| formula | case | functional | remark | result |
|---|---|---|---|---|
| amorphous mixed oxide of indium, gallium and zinc in the atomic proportions 4:1:1 | O atom (neighbours In at 2.12 Å (which has 6 O), In at 2.15 Å (4 O), In at 2.22 Å (6 O), In at 2.33 Å (5 O); 2.38 Å from the defect) at an O vacancy (charge 0; the missing O was bonded to 4 In; nearest metals In at 1.6 Å, In at 1.9 Å, In at 2.0 Å, In at 2.7 Å and In at 3.6 Å), 1 eV broadening applied, energy calibrant: measured ZnO peak | LAK with a full core hole on r2SCAN geometries | such values missed their lab check; a learned potential made the glass | O K-edge XANES onset energy at σ = 0.25 Mb 530.91 eV; centre of gravity of the oxygen K-edge X-ray absorption spectrum over 528–548 eV 538.18 eV; energy of the 1st of 4 peaks in the oxygen K-edge X-ray absorption spectrum 533.2 eV; O K-edge absorption peak energy (2nd of 4 peaks) 535.0 eV; energy of the 3rd of 4 absorption maxima at the oxygen K edge 539.1 eV; location of the 4th of 4 maxima in the O K-edge absorption cross-section 544.2 eV |
| amorphous mixed oxide of indium, gallium and zinc in the atomic proportions 3:2:1 | O atom (neighbours Ga at 1.86 Å (which has 5 O), Ga at 1.90 Å (5 O), In at 2.27 Å (6 O)), quenched sample no. 8, free of defects, convolved with a 1 eV broadening function, energies calibrated on the observed peak of ZnO | LAK with a full core hole on r2SCAN geometries | such values missed their lab check; a learned potential made the glass | O K-edge XANES onset energy at σ = 0.25 Mb 531.74 eV; centre of gravity of the oxygen K-edge X-ray absorption spectrum over 528–548 eV 538.93 eV; energy of the 1st of 3 peaks in the oxygen K-edge X-ray absorption spectrum 533.8 eV; O K-edge absorption peak energy (2nd of 3 peaks) 535.5 eV; energy of the 3rd of 3 absorption maxima at the oxygen K edge 537.6 eV |
| indium zinc oxide (amorphous, 1 In per 3 Zn) | O atom (of a hydroxyl; neighbours Zn at 2.04 Å (which has 4 O), Zn at 2.07 Å (4 O), In at 2.31 Å (6 O); H at 1.005 Å; 1.01 Å from the defect) at interstitial H (charge +1; as a hydroxyl; nearest metals Zn at 2.2 Å, Zn at 2.5 Å, In at 2.7 Å, In at 2.8 Å and Zn at 2.8 Å), 1 eV broadening applied, energy calibrant: measured ZnO peak | r2SCAN with a full core hole | such values missed their lab check; a learned potential made the glass | O K-edge XANES onset energy at σ = 0.25 Mb 533.19 eV; centre of gravity of the oxygen K-edge X-ray absorption spectrum over 528–548 eV 539.34 eV; energy position E_max of the only O K-edge XAS maximum 539.2 eV |
| a-InGaZnO4 cooled at a rate of 3 × 10¹² K/s | mean spectrum of 8 random O atoms, quenched sample no. 7, free of defects, convolved with a 1 eV broadening function, energies calibrated on the observed peak of ZnO | r2SCAN with a full core hole | such values missed their lab check; a learned potential made the glass | O K-edge XANES onset energy at σ = 0.25 Mb 532.14 eV; centre of gravity of the oxygen K-edge X-ray absorption spectrum over 528–548 eV 538.63 eV; energy position E_max of the only O K-edge XAS maximum 534.5 eV |
| indium zinc oxide (amorphous, 1 In per 5 Zn) | O atom (neighbours Zn at 1.89 Å (which has 4 O), Zn at 1.95 Å (4 O), Zn at 1.97 Å (4 O), Zn at 2.07 Å (4 O); 3.86 Å from the defect) at an O vacancy (charge 0; the missing O was bonded to 2 In and 2 Zn; nearest metals In at 1.5 Å, Zn at 2.0 Å, In at 2.5 Å, Zn at 2.5 Å and Zn at 3.3 Å), 1 eV broadening applied, energy calibrant: measured ZnO peak | r2SCAN with a full core hole | such values missed their lab check; a learned potential made the glass; includes a lasting rearrangement of the glass | O K-edge XANES onset energy at σ = 0.25 Mb 532.03 eV; centre of gravity of the oxygen K-edge X-ray absorption spectrum over 528–548 eV 538.63 eV; energy of the 1st of 2 peaks in the oxygen K-edge X-ray absorption spectrum 535.8 eV; O K-edge absorption peak energy (2nd of 2 peaks) 541.9 eV |
| amorphous mixed oxide of indium, gallium and zinc in the atomic proportions 1:3:6 | O atom (neighbours Ga at 1.94 Å (which has 4 O), Zn at 2.00 Å (5 O), Zn at 2.03 Å (4 O), In at 2.17 Å (5 O); 2.52 Å from the defect) at an O vacancy (charge +2; the missing O was bonded to 1 In, 1 Ga and 2 Zn; nearest metals Ga at 2.2 Å, Zn at 2.2 Å, Zn at 2.3 Å, In at 2.5 Å and Zn at 2.9 Å), 1 eV broadening applied, energy calibrant: measured ZnO peak | r2SCAN with a full core hole | such values missed their lab check; a learned potential made the glass | O K-edge XANES onset energy at σ = 0.25 Mb 532.36 eV; centre of gravity of the oxygen K-edge X-ray absorption spectrum over 528–548 eV 538.46 eV; energy of the 1st of 3 peaks in the oxygen K-edge X-ray absorption spectrum 533.9 eV; O K-edge absorption peak energy (2nd of 3 peaks) 535.2 eV; energy of the 3rd of 3 absorption maxima at the oxygen K edge 543.4 eV |
| gallium zinc oxide (amorphous, 5 Ga per 1 Zn) | O atom (neighbours Ga at 1.83 Å (which has 5 O), Ga at 1.84 Å (4 O), Zn at 2.11 Å (5 O)), quenched sample no. 3, free of defects, convolved with a 1 eV broadening function, energies calibrated on the observed peak of ZnO | r2SCAN with a full core hole | such values missed their lab check; a learned potential made the glass | O K-edge XANES onset energy at σ = 0.25 Mb 532.43 eV; centre of gravity of the oxygen K-edge X-ray absorption spectrum over 528–548 eV 538.43 eV; energy position E_max of the only O K-edge XAS maximum 534.7 eV |
| indium gallium oxide (amorphous, 1 In per 2 Ga) | O atom (neighbours Ga at 1.82 Å (which has 4 O), Ga at 1.96 Å (3 O), In at 2.10 Å (5 O); 2.35 Å from the defect) at an O vacancy (charge 0; the missing O was bonded to 1 In and 2 Ga; nearest metals Ga at 1.5 Å, In at 1.9 Å, Ga at 2.4 Å, In at 3.2 Å and Ga at 3.6 Å), 1 eV broadening applied, energy calibrant: measured ZnO peak | r2SCAN with a full core hole | such values missed their lab check; a learned potential made the glass | O K-edge XANES onset energy at σ = 0.25 Mb 531.83 eV; centre of gravity of the oxygen K-edge X-ray absorption spectrum over 528–548 eV 538.51 eV; energy of the 1st of 2 peaks in the oxygen K-edge X-ray absorption spectrum 533.6 eV; O K-edge absorption peak energy (2nd of 2 peaks) 537.5 eV |
| gallium zinc oxide (amorphous, 1 Ga per 1 Zn) | O atom (neighbours Ga at 1.83 Å (which has 4 O), Ga at 1.90 Å (4 O), Ga at 1.93 Å (5 O)), quenched sample no. 7, free of defects, convolved with a 1 eV broadening function, energies calibrated on the observed peak of ZnO | r2SCAN with a full core hole | such values missed their lab check; a learned potential made the glass | O K-edge XANES onset energy at σ = 0.25 Mb 533.00 eV; centre of gravity of the oxygen K-edge X-ray absorption spectrum over 528–548 eV 538.70 eV; energy of the 1st of 3 peaks in the oxygen K-edge X-ray absorption spectrum 534.5 eV; O K-edge absorption peak energy (2nd of 3 peaks) 536.5 eV; energy of the 3rd of 3 absorption maxima at the oxygen K edge 539.2 eV |
| amorphous mixed oxide of indium, gallium and zinc in the atomic proportions 1:1:2 | O atom (of a hydroxyl; neighbours Zn at 1.98 Å (which has 5 O), Zn at 2.05 Å (4 O), In at 2.33 Å (6 O); H at 1.002 Å; 1.0 Å from the defect) at interstitial H (charge +1; as a hydroxyl; nearest metals Zn at 2.2 Å, Zn at 2.4 Å, Zn at 2.5 Å, Ga at 2.5 Å and In at 2.7 Å), 1 eV broadening applied, energy calibrant: measured ZnO peak | LAK with a full core hole on r2SCAN geometries | such values missed their lab check; a learned potential made the glass | O K-edge XANES onset energy at σ = 0.25 Mb 533.71 eV; centre of gravity of the oxygen K-edge X-ray absorption spectrum over 528–548 eV 539.64 eV; energy of the 1st of 2 peaks in the oxygen K-edge X-ray absorption spectrum 536.4 eV; O K-edge absorption peak energy (2nd of 2 peaks) 539.5 eV |
| amorphous-phase In2O3 | mean spectrum of 8 random O atoms, quenched sample no. 6, free of defects, convolved with a 1 eV broadening function, energies calibrated on the observed peak of ZnO | r2SCAN with half a core hole | such values missed their lab check; a learned potential made the glass | O K-edge XANES onset energy at σ = 0.25 Mb 531.62 eV; centre of gravity of the oxygen K-edge X-ray absorption spectrum over 528–548 eV 538.47 eV; energy of the 1st of 2 peaks in the oxygen K-edge X-ray absorption spectrum 533.6 eV; O K-edge absorption peak energy (2nd of 2 peaks) 539.9 eV |
| amorphous mixed oxide of indium, gallium and zinc in the atomic proportions 2:2:1 | O atom (neighbours Ga at 1.91 Å (which has 5 O), Zn at 2.08 Å (4 O), In at 2.16 Å (6 O), In at 2.17 Å (6 O)), quenched sample no. 7, free of defects, convolved with a 1 eV broadening function, energies calibrated on the observed peak of ZnO | r2SCAN with a full core hole | such values missed their lab check; a learned potential made the glass | O K-edge XANES onset energy at σ = 0.25 Mb 532.46 eV; centre of gravity of the oxygen K-edge X-ray absorption spectrum over 528–548 eV 538.48 eV; energy of the 1st of 2 peaks in the oxygen K-edge X-ray absorption spectrum 534.8 eV; O K-edge absorption peak energy (2nd of 2 peaks) 539.4 eV |
| amorphous In-Ga-Zn oxide (In:Ga:Zn = 2:3:1) | O atom (neighbours Ga at 1.94 Å (which has 5 O), Zn at 1.99 Å (4 O), In at 2.15 Å (6 O)), defect-free, quenched sample 5, 1 eV broadening, energy scale calibrated to ZnO's measured peak | r2SCAN with a full core hole | such values missed their lab check; a learned potential made the glass | O K-edge XANES onset energy at σ = 0.25 Mb 531.47 eV; centre of gravity of the oxygen K-edge X-ray absorption spectrum over 528–548 eV 538.65 eV; energy of the 1st of 3 peaks in the oxygen K-edge X-ray absorption spectrum 533.9 eV; O K-edge absorption peak energy (2nd of 3 peaks) 538.3 eV; energy of the 3rd of 3 absorption maxima at the oxygen K edge 540.0 eV |
| amorphous mixed oxide of indium, gallium and zinc in the atomic proportions 1:2:1 | O atom (neighbours Ga at 1.80 Å (which has 4 O), Ga at 1.83 Å (4 O), Zn at 1.94 Å (4 O)), quenched sample no. 5, free of defects, convolved with a 1 eV broadening function, energies calibrated on the observed peak of ZnO | r2SCAN with half a core hole | such values missed their lab check; a learned potential made the glass | O K-edge XANES onset energy at σ = 0.25 Mb 532.69 eV; centre of gravity of the oxygen K-edge X-ray absorption spectrum over 528–548 eV 539.48 eV; energy of the 1st of 3 peaks in the oxygen K-edge X-ray absorption spectrum 536.4 eV; O K-edge absorption peak energy (2nd of 3 peaks) 538.3 eV; energy of the 3rd of 3 absorption maxima at the oxygen K edge 541.2 eV |
| amorphous mixed oxide of indium, gallium and zinc in the atomic proportions 2:1:3 | O atom (neighbours Zn at 1.96 Å (which has 5 O), Zn at 2.06 Å (4 O), In at 2.17 Å (5 O), In at 2.31 Å (5 O)), quenched sample no. 7, free of defects, convolved with a 1 eV broadening function, energies calibrated on the observed peak of ZnO | LAK with a full core hole on r2SCAN geometries | such values missed their lab check; a learned potential made the glass | O K-edge XANES onset energy at σ = 0.25 Mb 531.70 eV; centre of gravity of the oxygen K-edge X-ray absorption spectrum over 528–548 eV 538.11 eV; energy of the 1st of 3 peaks in the oxygen K-edge X-ray absorption spectrum 533.1 eV; O K-edge absorption peak energy (2nd of 3 peaks) 535.1 eV; energy of the 3rd of 3 absorption maxima at the oxygen K edge 541.4 eV |
| amorphous In-Ga-Zn oxide (In:Ga:Zn = 1:3:2) | mean spectrum of 8 random O atoms, defect-free, quenched sample 5, 1 eV broadening, energy scale calibrated to ZnO's measured peak | LAK with a full core hole on r2SCAN geometries | such values missed their lab check; a learned potential made the glass | O K-edge XANES onset energy at σ = 0.25 Mb 532.13 eV; centre of gravity of the oxygen K-edge X-ray absorption spectrum over 528–548 eV 538.60 eV; energy position E_max of the only O K-edge XAS maximum 534.4 eV |
| gallium zinc oxide (amorphous, 2 Ga per 1 Zn) | O atom (of a hydroxyl; neighbours Ga at 1.89 Å (which has 4 O), Ga at 1.89 Å (4 O); H at 1.048 Å; 1.05 Å from the defect) at interstitial H (charge +1; as a hydroxyl; nearest metals Ga at 2.2 Å, Ga at 2.3 Å, Ga at 2.6 Å, Ga at 2.8 Å and Ga at 3.4 Å), 1 eV broadening applied, energy calibrant: measured ZnO peak | LAK with a full core hole on r2SCAN geometries | such values missed their lab check; a learned potential made the glass | O K-edge XANES onset energy at σ = 0.25 Mb 533.84 eV; centre of gravity of the oxygen K-edge X-ray absorption spectrum over 528–548 eV 539.74 eV; energy of the 1st of 2 peaks in the oxygen K-edge X-ray absorption spectrum 538.4 eV; O K-edge absorption peak energy (2nd of 2 peaks) 540.0 eV |
| indium zinc oxide (amorphous, 5 In per 1 Zn) | O atom (neighbours In at 2.07 Å (which has 5 O), In at 2.10 Å (5 O), In at 2.12 Å (6 O), Zn at 2.19 Å (4 O)), quenched sample no. 4, free of defects, convolved with a 1 eV broadening function, energies calibrated on the observed peak of ZnO | r2SCAN with a full core hole | such values missed their lab check; a learned potential made the glass | O K-edge XANES onset energy at σ = 0.25 Mb 531.81 eV; centre of gravity of the oxygen K-edge X-ray absorption spectrum over 528–548 eV 538.61 eV; energy of the 1st of 2 peaks in the oxygen K-edge X-ray absorption spectrum 533.7 eV; O K-edge absorption peak energy (2nd of 2 peaks) 539.3 eV |
| amorphous mixed oxide of indium, gallium and zinc in the atomic proportions 2:1:2 | O atom (neighbours Ga at 1.89 Å (which has 5 O), Ga at 1.92 Å (5 O), In at 2.17 Å (5 O)), quenched sample no. 6, free of defects, convolved with a 1 eV broadening function, energies calibrated on the observed peak of ZnO | r2SCAN with a full core hole | such values missed their lab check; a learned potential made the glass | O K-edge XANES onset energy at σ = 0.25 Mb 531.81 eV; centre of gravity of the oxygen K-edge X-ray absorption spectrum over 528–548 eV 538.76 eV; energy of the 1st of 4 peaks in the oxygen K-edge X-ray absorption spectrum 534.3 eV; O K-edge absorption peak energy (2nd of 4 peaks) 537.1 eV; energy of the 3rd of 4 absorption maxima at the oxygen K edge 539.7 eV; location of the 4th of 4 maxima in the O K-edge absorption cross-section 546.7 eV |
| gallium zinc oxide (amorphous, 1 Ga per 2 Zn) | O atom (neighbours Ga at 1.80 Å (which has 4 O), Zn at 1.91 Å (4 O), Zn at 1.92 Å (4 O)), quenched sample no. 5, free of defects, convolved with a 1 eV broadening function, energies calibrated on the observed peak of ZnO | r2SCAN with a full core hole | such values missed their lab check; a learned potential made the glass | O K-edge XANES onset energy at σ = 0.25 Mb 532.13 eV; centre of gravity of the oxygen K-edge X-ray absorption spectrum over 528–548 eV 539.09 eV; energy of the 1st of 3 peaks in the oxygen K-edge X-ray absorption spectrum 533.9 eV; O K-edge absorption peak energy (2nd of 3 peaks) 537.9 eV; energy of the 3rd of 3 absorption maxima at the oxygen K edge 542.1 eV |
| amorphous mixed oxide of indium, gallium and zinc in the atomic proportions 3:1:1 | O atom (of a hydroxyl; neighbours In at 2.10 Å (which has 6 O), In at 2.11 Å (5 O), In at 2.25 Å (6 O); H at 0.991 Å; 0.99 Å from the defect) at interstitial H (charge +1; as a hydroxyl; nearest metals In at 2.3 Å, In at 2.6 Å, In at 2.7 Å, In at 2.9 Å and In at 3.3 Å), 1 eV broadening applied, energy calibrant: measured ZnO peak | r2SCAN with half a core hole | such values missed their lab check; a learned potential made the glass; includes a lasting rearrangement of the glass | O K-edge XANES onset energy at σ = 0.25 Mb 533.57 eV; centre of gravity of the oxygen K-edge X-ray absorption spectrum over 528–548 eV 540.51 eV; energy of the 1st of 3 peaks in the oxygen K-edge X-ray absorption spectrum 536.0 eV; O K-edge absorption peak energy (2nd of 3 peaks) 541.4 eV; energy of the 3rd of 3 absorption maxima at the oxygen K edge 543.8 eV |
| amorphous mixed oxide of indium, gallium and zinc in the atomic proportions 1:1:4 | O atom (of a hydroxyl; neighbours Zn at 1.97 Å (which has 4 O), Zn at 2.08 Å (5 O), Zn at 2.21 Å (5 O); H at 0.976 Å; 0.98 Å from the defect) at interstitial H (charge +1; as a hydroxyl; nearest metals Zn at 2.4 Å, Zn at 2.5 Å, Zn at 2.5 Å, Zn at 2.7 Å and In at 3.2 Å), 1 eV broadening applied, energy calibrant: measured ZnO peak | r2SCAN with half a core hole | such values missed their lab check; a learned potential made the glass | O K-edge XANES onset energy at σ = 0.25 Mb 533.74 eV; centre of gravity of the oxygen K-edge X-ray absorption spectrum over 528–548 eV 539.80 eV; energy of the 1st of 2 peaks in the oxygen K-edge X-ray absorption spectrum 537.1 eV; O K-edge absorption peak energy (2nd of 2 peaks) 540.4 eV |
| indium zinc oxide (amorphous, 2 In per 1 Zn) | O atom (neighbours Zn at 1.91 Å (which has 4 O), In at 2.08 Å (6 O), In at 2.12 Å (5 O)), quenched sample no. 1, free of defects, convolved with a 1 eV broadening function, energies calibrated on the observed peak of ZnO | r2SCAN with half a core hole | such values missed their lab check; a learned potential made the glass | O K-edge XANES onset energy at σ = 0.25 Mb 531.30 eV; centre of gravity of the oxygen K-edge X-ray absorption spectrum over 528–548 eV 538.31 eV; energy of the 1st of 3 peaks in the oxygen K-edge X-ray absorption spectrum 534.2 eV; O K-edge absorption peak energy (2nd of 3 peaks) 538.4 eV; energy of the 3rd of 3 absorption maxima at the oxygen K edge 543.3 eV |
| amorphous In-Zn oxide (In:Zn = 1:2) | O atom (neighbours Zn at 2.00 Å (which has 4 O), Zn at 2.03 Å (5 O), In at 2.13 Å (5 O), In at 2.19 Å (5 O)), defect-free, quenched sample 3, 1 eV broadening, energy scale calibrated to ZnO's measured peak | r2SCAN with half a core hole | such values missed their lab check; a learned potential made the glass | O K-edge XANES onset energy at σ = 0.25 Mb 531.37 eV; centre of gravity of the oxygen K-edge X-ray absorption spectrum over 528–548 eV 538.81 eV; energy of the 1st of 3 peaks in the oxygen K-edge X-ray absorption spectrum 533.5 eV; O K-edge absorption peak energy (2nd of 3 peaks) 538.8 eV; energy of the 3rd of 3 absorption maxima at the oxygen K edge 545.8 eV |
| amorphous mixed oxide of indium, gallium and zinc in the atomic proportions 10:1:1 | O atom (neighbours In at 2.13 Å (which has 5 O), In at 2.14 Å (5 O), In at 2.29 Å (5 O), In at 2.29 Å (5 O); 2.79 Å from the defect) at an O vacancy (charge +2; the missing O was bonded to 3 In and 1 Zn; nearest metals In at 2.0 Å, Zn at 2.2 Å, In at 2.2 Å, In at 2.9 Å and Zn at 3.1 Å), 1 eV broadening applied, energy calibrant: measured ZnO peak | r2SCAN with half a core hole | such values missed their lab check; a learned potential made the glass; includes a lasting rearrangement of the glass | O K-edge XANES onset energy at σ = 0.25 Mb 531.50 eV; centre of gravity of the oxygen K-edge X-ray absorption spectrum over 528–548 eV 538.19 eV; energy of the 1st of 3 peaks in the oxygen K-edge X-ray absorption spectrum 533.5 eV; O K-edge absorption peak energy (2nd of 3 peaks) 536.6 eV; energy of the 3rd of 3 absorption maxima at the oxygen K edge 540.2 eV |
| amorphous mixed oxide of indium, gallium and zinc in the atomic proportions 3:1:2 | O atom (neighbours Zn at 2.01 Å (which has 4 O), In at 2.09 Å (5 O), In at 2.14 Å (6 O)), quenched sample no. 7, free of defects, convolved with a 1 eV broadening function, energies calibrated on the observed peak of ZnO | r2SCAN with half a core hole | such values missed their lab check; a learned potential made the glass | O K-edge XANES onset energy at σ = 0.25 Mb 530.75 eV; centre of gravity of the oxygen K-edge X-ray absorption spectrum over 528–548 eV 538.26 eV; energy of the 1st of 4 peaks in the oxygen K-edge X-ray absorption spectrum 533.6 eV; O K-edge absorption peak energy (2nd of 4 peaks) 537.6 eV; energy of the 3rd of 4 absorption maxima at the oxygen K edge 542.1 eV; location of the 4th of 4 maxima in the O K-edge absorption cross-section 547.2 eV |
| amorphous In-Ga oxide (In:Ga = 3:1) | O atom (neighbours Ga at 1.88 Å (which has 4 O), Ga at 1.89 Å (4 O), In at 2.23 Å (6 O)), defect-free, quenched sample 5, 1 eV broadening, energy scale calibrated to ZnO's measured peak | r2SCAN with half a core hole | such values missed their lab check; a learned potential made the glass | O K-edge XANES onset energy at σ = 0.25 Mb 532.38 eV; centre of gravity of the oxygen K-edge X-ray absorption spectrum over 528–548 eV 538.84 eV; energy of the 1st of 2 peaks in the oxygen K-edge X-ray absorption spectrum 535.1 eV; O K-edge absorption peak energy (2nd of 2 peaks) 540.4 eV |
| amorphous mixed oxide of indium, gallium and zinc in the atomic proportions 5:1:6 | O atom (of a hydroxyl; neighbours In at 2.23 Å (which has 6 O), In at 2.30 Å (6 O), In at 2.48 Å (6 O); H at 0.974 Å; 0.97 Å from the defect) at interstitial H (charge +1; as a hydroxyl; nearest metals In at 2.6 Å, Zn at 2.7 Å, In at 2.8 Å, In at 2.8 Å and Ga at 2.9 Å), 1 eV broadening applied, energy calibrant: measured ZnO peak | r2SCAN with half a core hole | such values missed their lab check; a learned potential made the glass | O K-edge XANES onset energy at σ = 0.25 Mb 533.29 eV; centre of gravity of the oxygen K-edge X-ray absorption spectrum over 528–548 eV 539.58 eV; energy of the 1st of 3 peaks in the oxygen K-edge X-ray absorption spectrum 535.1 eV; O K-edge absorption peak energy (2nd of 3 peaks) 536.9 eV; energy of the 3rd of 3 absorption maxima at the oxygen K edge 538.9 eV |
| amorphous mixed oxide of indium, gallium and zinc in the atomic proportions 1:4:1 | O atom (neighbours Ga at 1.89 Å (which has 4 O), Ga at 1.89 Å (4 O), In at 2.27 Å (5 O), Zn at 2.43 Å (5 O)), quenched sample no. 2, free of defects, convolved with a 1 eV broadening function, energies calibrated on the observed peak of ZnO | r2SCAN with a full core hole | such values missed their lab check; a learned potential made the glass | O K-edge XANES onset energy at σ = 0.25 Mb 532.72 eV; centre of gravity of the oxygen K-edge X-ray absorption spectrum over 528–548 eV 538.27 eV; energy position E_max of the only O K-edge XAS maximum 534.7 eV |
| indium gallium oxide (amorphous, 1 In per 5 Ga) | O atom (of a hydroxyl; neighbours Ga at 1.87 Å (which has 5 O), In at 2.19 Å (5 O); H at 0.978 Å; 0.98 Å from the defect) at interstitial H (charge +1; as a hydroxyl; nearest metals Ga at 2.4 Å, Ga at 2.5 Å, In at 2.7 Å, Ga at 2.8 Å and Ga at 3.0 Å), 1 eV broadening applied, energy calibrant: measured ZnO peak | r2SCAN with a full core hole | such values missed their lab check; a learned potential made the glass | O K-edge XANES onset energy at σ = 0.25 Mb 534.05 eV; centre of gravity of the oxygen K-edge X-ray absorption spectrum over 528–548 eV 539.32 eV; energy of the 1st of 2 peaks in the oxygen K-edge X-ray absorption spectrum 536.6 eV; O K-edge absorption peak energy (2nd of 2 peaks) 539.4 eV |